When AlN in F-43m is calculated with r2SCAN shifted to the HSE06 gap, the E_onset (direct absorption, α = 10/μm) is 6.37 eV, the linear absorption coefficient (direct transitions, 589 nm) is 0.00 per μm and the η_max of an ideal 0.5 μm thick solar cell (direct transitions only) is 0.0 %.

When Sr12Zn2Co6O25 in C2/m is calculated with r2SCAN+U shifted to the HSE06 gap, the E_onset (direct absorption, α = 10/μm) is 1.97 eV and the η_max of an ideal 0.5 μm thick solar cell (direct transitions only) is 18.2 %.

When ordered Cu3I0.5Br0.5O4 in Fm-3m is calculated with r2SCAN shifted to the HSE06 gap, the E_onset (direct absorption, α = 10/μm) is 3.47 eV, the linear absorption coefficient (direct transitions, 589 nm) is 0.00 per μm and the η_max of an ideal 0.5 μm thick solar cell (direct transitions only) is 5.2 %.

We ran r2SCAN shifted to the HSE06 gap on NaSr2TcH6 in Fm-3m and found that its E_onset (direct absorption, α = 10/μm) is 3.68 eV, its linear absorption coefficient (direct transitions, 589 nm) is 0.00 per μm and its η_max of an ideal 0.5 μm thick solar cell (direct transitions only) is 3.3 %.